KLaRu₂O₆ in P4/mmm by SevenNet-l3i5 (machine-learned potential) -> formation enthalpy -1.68 eV/atom